DFT results

Ca2CdC3N6 (C2/m)
functional: r2SCAN
remark: doubtful: it includes the strain energy of another functional's geometry
CaCN2–CdCN2 mixing energy (R-3m endmembers as reference): 1.219 meV per atom